According to DFT (PBEsol), ordered NiSi0.5Ge0.5 (Pmc2_1) (remark: doubtful: it includes the strain energy of another functional's geometry) has an energy of mixing from NiGe and NiSi in the Pnma structure of 16.24 meV/atom.